First-principles data

hybrid DFT (HSE06) run on β-Ga2O3 (C2/m), nearest-neighbor Li_Ga–Cl_O pair, in its lowest form at each charge (remark: the supercell may bias an open shell's anisotropy; not checked against measurements) finished: change in formation energy at a hydrostatic volume change of -1.5% (charge +1, Fermi level at the valence band top) = 183 meV, change in formation energy at a hydrostatic volume change of +1.5% (charge +1, Fermi level at the valence band top) = -184 meV, change in formation energy at -2% biaxial strain in the (001) plane (charge +1, Fermi level at the valence band top) = 414 meV, change in formation energy at +2% biaxial strain in the (001) plane (charge +1, Fermi level at the valence band top) = -377 meV, change in formation energy at -1% strain under uniaxial stress along [100] (charge +1, Fermi level at the valence band top) = 83 meV, change in formation energy at +1% strain under uniaxial stress along [100] (charge +1, Fermi level at the valence band top) = -85 meV
transition-state theory on RPBE//r²SCAN+rVV10 run on otherwise clean 2×1-reconstructed Si(001) under an in-plane strain of +1.5%, reaction SiH2* → SiH* + H* (decomposition of an adsorbed fragment; the group's H moves to a surface Si atom that is bonded to its site) bridging neighbouring atoms of two dimers in one row (Si and Si), 2.44 nm² cell (remark: r2SCAN+rVV10 missed its lab check on barriers; a bare dimer is flat rather than buckled in some state; a state with two lone dangling bonds may have a lower, spin-polarized form; on this stretched face a flat dimer may be lower) finished: log10 of the rate constant of crossing the barrier in s⁻¹ (400 °C) = 7.5, log10 of the rate constant of crossing the barrier in s⁻¹ (600 °C) = 8.9, log10 of the rate constant of crossing the barrier in s⁻¹ (800 °C) = 9.7, log10 of the rate constant of crossing the barrier in s⁻¹ (1000 °C) = 10.3
B3LYP-D4/C-PCM with no outer waters run on aqueous [Mn(HPO4)(H2O)5], octahedral, sextet, ligand bound by 1 phosphoryl O, protonated at phosphoryl O; ligand, in any protonation state: phosphate finished: highest harmonic wavenumber = 3832 cm-1
r²SCAN+rVV10 run on a free-standing (001) film of 2 cation layers cut from polar orthorhombic (Pca21) HfO2, polar axis c, with 1 × (OH⁻ added on the positive face and H⁺ added on the negative face) per 26 Å² cell (remark: not checked against measurements; rough, as the bare film leaves this phase) finished: energy change from the bare film (per pair of charges put on the faces, taking up H2O, negative if favorable) = -0.903 eV
scalar-relativistic r²SCAN run on pair of neutral K and Pt atoms in vacuum, lowest electronic state found, spin-unrestricted finished: net number of unpaired spins (0.7 Å apart) = 1, net number of unpaired spins (0.8 Å apart) = 1, net number of unpaired spins (0.9 Å apart) = 1, net number of unpaired spins (1 Å apart) = 1, net number of unpaired spins (1.1 Å apart) = 1, net number of unpaired spins (1.2 Å apart) = 1
HSE06 ΔSCF on r²SCAN geometries run on In-Ga-Zn oxide (amorphous, 1:3:2 metal atomic ratio), In atom (with a share of the trapped electrons; neighbours O at 2.13, 2.17 and 2.17 Å; nearest metal Ga at 2.63 Å; 3.52 Å from the defect) at interstitial H (charge -1; as a hydroxyl; nearest metals Zn at 2.6 Å, Ga at 2.6 Å, Ga at 2.7 Å, In at 3.3 Å and In at 3.3 Å) (remark: not checked against measurements; a learned potential made the glass; metals trap two of the electrons, and in HSE06 such forms are almost never as stable as charge +1; without the cell's charged background, about 0.2 eV higher per unit of positive charge) finished: core-level In 3d binding-energy shift (relative to its element's mean in the defect-free film) = -0.54 eV
HSE06-D3(BJ)//r²SCAN+rVV10 with a ωB97M-V cluster correction run on a-SiO2 slab carrying 1.4 free OH per nm² of surface, etch step (*O)3Si(OH) + HF(g) + HF(g) → (*O)3SiF + HF(g) + H2O(g) (HF replacing OH, with a second HF as the proton's relay), at the Si that starts bonded to O at 1.62, O at 1.64, O at 1.64 and O at 1.66 Å, whose 1.62 Å bond breaks, 1.45 nm² cell (remark: not checked against measurements; one patch of a glass that a learned potential made; one site of one small amorphous model; other bonds change too; the surface is metastable, as it has a lower form) finished: reaction energy (from the separated reactants to the separated products) = -0.40 eV, reaction energy (from the separated reactants to the adsorbed products, before desorption) = -1.14 eV, desorption energy of both gaseous products = 0.74 eV
G0W0 from r²SCAN + r²SCAN relaxation energies run on zinc-blende GaAs (F-43m), P on Ga's site (remark: spin-orbit coupling matters here, and is left out; not converged with the cell's size; not checked against measurements) finished: transition level above valence band (+2/+1) = 0.67 eV, transition level above valence band (+1/0) = 0.99 eV
one-shot HSE06 on r²SCAN+rVV10 orbitals and geometries run on polar o-phase (Pca21) HfO2 (001) film with 6 layers of metal ions and vacuum on both sides, polar axis c, 1×2 cell, with 2 × (OH⁻ added on the positive face and H⁺ added on the negative face), doped with 2 Nd for Hf and 1 O vacancy per 52 Å² cell, dopants in the outermost cation layer at the polarization's negative face (remark: not checked against measurements; sensitive to the arrangement of H; the k-mesh can miss a band edge; 4f levels left out) finished: ionisation energy (polarization's positive face) = 7.43 eV, ionisation energy (polarization's negative face) = 6.06 eV, electron affinity (polarization's positive face) = 2.36 eV, electron affinity (polarization's negative face) = 0.99 eV, computed band gap (counting any surface states) = 5.07 eV
LAK on r²SCAN geometries run on In-Ga-Zn oxide (amorphous, 1:2:1 metal atomic ratio), O atom (bonded to 3 In and 1 Ga; 3.02 Å from the defect) at an O vacancy (charge 0; the missing O was bonded to 1 In, 2 Ga and 1 Zn; nearest metals In at 1.4 Å, Ga at 1.8 Å, Zn at 2.5 Å, Ga at 2.5 Å and Ga at 3.5 Å) (remark: such values missed their lab check; a learned potential made the glass; the sign means little, as η is near 1) finished: quadrupole coupling C_Q of ¹⁷O = -2.05 MHz
rev-vdW-DF2 run on elementary step HCl* + O* → OH* + Cl* on NiSi(111) with mixed Ni/Si termination (remark: not checked against measurements) finished: reaction energy (each species adsorbed separately) = -1.38 eV
ωB97M-V//ωB97X-D3(BJ) run on gas-phase ion-pair formation e⁻ + MeCH=NH → CH2CHNH⁺ (rearranged) + H⁻ + e⁻, parent molecule: ethanimine (remark: not checked against measurements) finished: thermochemical threshold energy at 0 K = 11.22 eV
scalar-relativistic MP2 run on pair of neutral N and La atoms in vacuum, lowest electronic state found, relative to the separate atoms (remark: not checked against measurements) finished: interaction energy (0.2 Å apart) = 7228.0 eV, interaction energy (0.25 Å apart) = 4444.3 eV, interaction energy (0.3 Å apart) = 2929.2 eV, interaction energy (0.35 Å apart) = 2038.6 eV, interaction energy (0.4 Å apart) = 1460.3 eV, interaction energy (0.45 Å apart) = 1059.5 eV
r²SCAN-D4//ωB97X-D3(BJ) run on gas-phase dissociative ionization e⁻ + ZrCp(NH2)2 → ZrCp(NH2) + NH2⁺ + 2 e⁻ (remark: not checked against measurements) finished: thermochemical threshold energy at 0 K = 15.22 eV
harmonic transition-state theory on r²SCAN+rVV10//rev-vdW-DF2 run on reaction Ti(CH3)CpCl2* → TiCpCl2* + CH3* on Al-terminated Al3Ti(110) (remark: the same calculation in rev-vdW-DF2 missed its lab check on barriers; may include the slab's own magnetism; the barrier may be far too high, as the path may not begin at the reactant's lowest pose; only an estimate, as no saddle converged) finished: log10 of the backward rate constant in s⁻¹ (300 °C, per site at unit coverages) = 0.1
DFT (r2SCAN) run on Rh (Fm-3m), Ga substituting for Rh at the (111) coherent twin boundary (remark: not checked against measurements) finished: segregation energy (on the site nearest the fault plane, negative if bound) = -0.064 eV, segregation energy (on the lowest site near the fault, negative if bound) = -0.066 eV
r²SCAN + harmonic transition-state theory run on Ta2C (P-3m1), diffusion of interstitial hydrogen, no tunneling, in the fastest direction, within the (001) plane (remark: not checked against measurements) finished: log10 of the diffusivity in m²/s (100 °C) = -12.5, log10 of the diffusivity in m²/s (400 °C) = -9.7, log10 of the diffusivity in m²/s (800 °C) = -8.5, activation energy of diffusion (Arrhenius slope at 400 °C) = 0.46 eV, log10 of the diffusion prefactor D0 in m²/s (400 °C) = -6.3
transition-state theory on r²SCAN+rVV10 run on Mo (110), bare, reaction MoOCl4 → MoOCl3* + Cl* at a full inhibitor layer of (dimethylamino)trimethylsilane (bound by SiMe3(NMe2) → SiC5H14N* + ½ H2; 2.0 per nm²), less one molecule per cell,, 1.54 nm² cell, gas at 10 Pa (remark: not checked against measurements; an upper limit; with estimated vibrations) finished: log10 of the reaction probability per collision (400 °C) = 0.0
HSE06-D3(BJ)//r²SCAN+rVV10 run on clean NiO(100) slab, reaction Ni* + H(Me2amd)(g) → Ni(Me2amd)* + H* (on O) (Me2amd = N,N'-dimethylacetamidinate) at a top Ni atom (originally bonded to 5 O), 1.38 nm² cell (remark: not checked against measurements) finished: reaction energy of the ligand's uptake = -1.27 eV
optB86b-vdW run on mirror-symmetric WSe2/MoSe2/WSe2 trilayer in the AbA/BcB/AbA configuration, sites lettered from the bottom, anions in capitals, strained to a common lattice (remark: not checked against measurements) finished: lattice constant = 3.295 Å, interlayer binding energy (per interface) = 24.95 meV/Å², electrostatic potential step (vacuum above minus below) = 0.0 mV, out-of-plane 2D polarization (positive upward) = 0.000 pC/m
ωB97M-V//ωB97X-D3(BJ) run on gas-phase dissociation SiMe3(dmp) → SiMe3 + dmp, dmp: 3-dimethylaminopropyl (remark: not checked against measurements) finished: bond dissociation energy at 0 K = 3.90 eV
DFT (r2SCAN) run on Mn at the (10-13)[1-210] symmetric tilt grain boundary in hcp Ru, substituting for Ru 3.6 Å from the boundary plane, one solute atom per 0.67 nm² (remark: this method missed its lab check) finished: segregation energy from a substitutional site in bulk Ru (negative if bound) = 0.01 eV
RPBE-D3//r²SCAN+rVV10 run on WF6 on the mono-H-terminated diamond(100)-(2×1) surface, one H per dimer atom, coverage 0.99 per nm², intact (remark: not checked against measurements; the gap nearly closes, so it's sensitive to the cell and method) finished: adsorption energy (negative if bound) = -0.32 eV
r²SCAN+rVV10 run on amorphous SiO2 with one OH group to six Si (modelled as Si36O75H6), one HCl molecule, at one cell's lowest site, centred 2.79 Å from the nearest atom of the undisturbed glass, closest contact H to O 1.69 Å, at rest (remark: the glass is a bond-switching model) finished: harmonic wavenumber of the guest with the glass held still (highest mode) = 2400 cm-1, harmonic wavenumber of the guest with the glass held still (2nd highest mode) = 660 cm-1, harmonic wavenumber of the guest with the glass held still (3rd highest mode) = 520 cm-1, harmonic wavenumber of the guest with the glass held still (4th highest mode) = 150 cm-1, harmonic wavenumber of the guest with the glass held still (5th highest mode) = 90 cm-1, harmonic wavenumber of the guest with the glass held still (6th highest mode) = 70 cm-1
HSE06-D3(BJ)//r²SCAN+rVV10 run on amorphous Al2O3 with 7.2 F/nm², reaction AlH* + F* + H2(g) → AlH2* + HF(g) at a top Al atom (originally bonded to 2 O and 2 F), 1.11 nm² cell (remark: not checked against measurements; a state may be metastable; one patch of a glass that a learned potential made; the surface is metastable, as it has a lower form) finished: reaction energy of the ligand's uptake = 1.95 eV
B3LYP-D4/C-PCM run on Si–Ge bond cleavage in Si(GeH3)(OH)2-GeH3 (SiGe cluster model) by HF with HCl in aqueous solution, 3 further explicit waters, etchant at 1 mol/L, its parts already together, associative path (remark: this method missed its lab check; ωB97M-V's barriers for Ge and SiGe are far above those from measured etch rates) finished: Gibbs energy rise at 25 °C (between the two points that set ωB97M-V's barrier) = 78.1 kJ/mol
DD-RSH-CAM run on rock-salt MgO, Pd_i defect (remark: a lower state may be missing; less sure for a partly filled d or f shell; a charge may not be stable; the host's gap may be too wide; this method missed its lab check) finished: transition level above valence band (0/-1) = 8.45 eV, transition level below conduction band (0/-1) = 0.08 eV
ωB97M-V//r²SCAN+rVV10 run on atomic O adsorbed on Ge(111), with one H on each top Ge atom, coverage 0.80 per nm², reacted: OH (with H from the surface, on Ge) (remark: not checked against measurements; other products may be lower) finished: reactive adsorption energy from the gas (negative if exothermic) = -5.29 eV
ωB97M-V//ωB97X-D3(BJ) run on gas-phase dissociation GeMeCl2⁺ → GeCl2 + CH3⁺ (remark: not checked against measurements) finished: dissociation energy at 0 K = 3.30 eV
BEEF-vdW on rev-vdW-DF2 geometries run on bare (111)-oriented iridium surface, ordered monolayer of the thiol C8H18S (R-SH → RS* + ½ H2, R = octyl), 4.49 molecules per nm², 2 per cell (remark: not checked against measurements) finished: work function of the uncoated surface = 5.72 eV
rev-vdW-DF2 run on AlH(Me-amd) adsorbed on Al-terminated θ-CuAl2(001), Me-amd: N,N'-dimethylacetamidinate finished: shortest bond from adsorbate Al to surface Al = 2.61 Å, shortest bond from adsorbate N to surface Al = 1.97 Å, shortest bond from adsorbate C to surface Al = 2.11 Å, Al-N bond length within the adsorbate = 1.97 Å, longest C-N bond length within the adsorbate = 1.54 Å, Al-C bond length within the adsorbate = 2.55 Å
r²SCAN-D4//ωB97X-D3(BJ) run on TaH⁺ + H + 2e⁻ channel in electron ionization of gaseous TaH2 (remark: not checked against measurements; a ground state's spin is unsure) finished: thermochemical threshold energy at 0 K = 10.12 eV